DFT results

## As on Se's site in free-standing monolayer PdSe2 (pentagonal)
rev-vdW-DF2 results
remark: such values missed their lab check
(0/+) defect level above the top of the valence band: -0.16 eV
(0/+) defect level below the bottom of the conduction band: 1.55 eV
absolute (+1/0) transition level (vacuum level = 0): -5.76 eV
(−/0) defect level above the top of the valence band: 0.88 eV
(−/0) defect level below the bottom of the conduction band: 0.51 eV
absolute (0/-1) transition level (vacuum level = 0): -4.71 eV